Simulation summary

Formula  Symmetry  Functional  Remark  Magnetic moment [μB per atom]
AlMoO4  C2/m, no. 12  HSE06  -  0.00
ordered Ca2Ge0.5Si0.5  Cmmm, no. 65  r2SCAN  -  0.00
Bi4Se5S  P21/m  r2SCAN+rVV10  -  0.00
PdZn5  P-62m  r2SCAN  -  0.00
In3GaTeSe3  R3m, no. 160  r2SCAN  -  0.00
Pt2IrTeSe5  Cm  r2SCAN  -  0.00
KLa2Mn2O7  I4/mmm, no. 139  r2SCAN  the magnetic order is undecided  0.00
α-niobium(IV) oxide  -  r2SCAN  -  0.00
Ni12O13  R-3, no. 148  HSE06  the magnetic order is undecided  0.00
Mg2NbO2F3  P2/m, no. 10  r2SCAN  -  0.00
Na3Sm4BiRh5Ta3O24  P21/m  r2SCAN  4f moments left out  0.00
La3Sc3Sb5Te  P3m1, no. 156  r2SCAN  -  0.00
PtSnS4  P-3m1, no. 164  r2SCAN+rVV10  -  0.00
Cu2ZnS6  Pnnm, no. 58  r2SCAN+rVV10  -  0.00
BeGa4Se7  P1, no. 1  HSEsol  -  0.00
LiAg2Sb  P63/mmc, no. 194  r2SCAN  -  0.00